* orthorhombic RhCo2(013) [No. 62]: DFT-PBEsol surface energy σ 2.66 J m-2
* Mn4GaGe [P2/m], (110) surface: DFT (r2SCAN) surface energy σ 1.10 J m-2
* hexagonal Ca5P3(11-21) [No. 193]: r2SCAN+rVV10 surface energy σ 0.91 J m-2
* orthorhombic Ni5Ca6LiN6(100) [No. 47]: DFT (r2SCAN) surface energy σ 1.05 J m-2
* MoCrRu4ZnAl [P4/mmm], (001) surface: DFT-PBEsol surface energy σ 2.79 J m-2
* tetragonal Mn2MgSr2P2O2(107) [No. 119]: DFT (r2SCAN) surface energy σ 0.96 J m-2
* B4C [Cmc21], (023) surface: DFT (r2SCAN) (remark: may be polar) surface energy σ 3.37 J m-2
* tetragonal PtPdMn(001) [No. 123]: DFT (r2SCAN) surface energy σ 1.74 J m-2
* monoclinic boron sulfide(010) [No. 8]: DFT (r2SCAN) surface energy σ 0.24 J m-2
* hexagonal W2Ta2HfB4C3(10-12) [No. 187]: DFT-PBEsol surface energy σ 3.46 J m-2
* hexagonal GdBrF(21-30) [No. 186]: r2SCAN+rVV10 surface energy σ 0.30 J m-2
* orthorhombic Ru2Fe3Nb2Ti3Sb5(031) [No. 44]: DFT-PBEsol surface energy σ 1.86 J m-2